First-principles data

compound	space group	system	theory	result	experiment
Ni5OF8	C2/m, #12	-	r²SCAN+U	modulus of rigidity 35 GPa; Young's modulus E 91 GPa	-
cesium pertechnetate	Pnma, #62	-	r²SCAN+rVV10	self-trapped hole (STH) binding energy 0.65 eV; hole polaron level above the VBM 1.92 eV	-
Ni7Pd5	C2/m, #12	-	DFT (r2SCAN)	V/N 12.7 Å^3/atom	-
Rb2Ba3GaTa3O13	Cmcm, #63	-	r²SCAN+rVV10	ΔHf -3.06 eV/atom	-
Pd3ThS4 (211)	Pm-3n, #223	-	RPBE	E_ads(O) from RPBE 0.12 eV; CO adsorption energy using the revised PBE functional of Hammer, Hansen and Nørskov -0.81 eV; E_ads(O) − E_ads(CO) (RPBE) 0.93 eV	-
Pt9Al	P-62m, #189	-	DFT (r2SCAN)	ΔHf -0.27 eV/atom	-
V3WRe5Al (001)	I4/mmm, #139	-	DFT (r2SCAN)	E_surf 3.40 J m-2	-
CsFeSiO4	Pna21	-	r²SCAN+U	modulus of rigidity 20 GPa; Young's modulus E 53 GPa	-
Lu12Zr10GeSiO42	P1, #1	-	DFT (r2SCAN)	ΔHf -3.61 eV/atom	-
Sn3SiO5	Cc, #9	-	G0W0@r²SCAN (with r²SCAN's spin-orbit coupling added)	calculated minimum direct band gap (G0W0+SOC) 2.77 eV; calculated offset of the smallest direct gap above the band gap in G0W0 with SOC 0.00 eV	-
AlTeI	Pnma, #62	-	DFT (r2SCAN)	V/N 37.5 Å^3/atom	-
Zr4Sb2O (112)	I4/mmm, #139	-	DFT (r2SCAN)	work function Φ 3.91 eV	-
Ir4Si3As2Te3	P-1, #2	-	DD-r²SCANH with spin-orbit coupling	calculated VBM–CBM gap 0.94 eV	-
Be4ON2	Fd-3m, #227	-	hybrid DFT (HSE06)	calculated VBM–CBM gap 3.35 eV	-
Be15Al4O21	P31m, #157	neutral aluminum vacancy, Al-rich	DFT (r2SCAN)	E_form 10.49 eV	-
Ti3Mo2	R-3m, #166	-	DFT (r2SCAN)	ΔHf -0.05 eV/atom	-
Ba2SrLa2Cu2Ti3O15	Pma2	neutral O vacancy, O-rich	r²SCAN+U	E_form 0.27 eV	-
Sc2O2Te	I4/mmm, #139	-	DFT (r2SCAN)	elongation of the equilibrium crystal shape 1	-
AgCd2InS4	P2/m, #10	-	HSE06+D3	V/N 23.1 Å^3/atom	-
In3AsSe3	Pm	(010) surface	r²SCAN+rVV10	E_surf 0.55 J m-2	-
Mo2Sn30Ge15Si15Bi2	P1	-	hybrid DFT (HSE06)	calculated VBM–CBM gap 0.20 eV	-
alpha-MgH2	P42/mnm	-	hybrid DFT (HSE06)	calculated direct band gap 5.78 eV; density 1.45 g/cm³; signed distance to the hull of all other phases (positive above) -219 meV atom⁻¹	density = 1.45 g/cm³ (tetragonal, 298 K)
K2BaO2	P-3m1	-	hybrid DFT (HSE06)	calculated direct band gap 4.17 eV	-
Ti3Ru2Ag2	I4/mmm, #139	-	DFT (r2SCAN)	density 8.46 g/cm³; cohesive energy Ec 5.03 eV/atom; D(EF) 0.602 per eV per atom	-